| Formula | Space group | Case | Theory | IP [eV] |
|---|---|---|---|---|
| RbSbBrF3 | P-1 | (0 1 0) facet, F-terminated, with Sb beneath, from the bulk band edges | r2SCAN meta-GGA | 6.18 |
| 9R-barium manganite | R-3m | (10-11) facet, terminated by a half layer of BaO, with Ba beneath, from the bulk band edges | r2SCAN+U | 4.43 |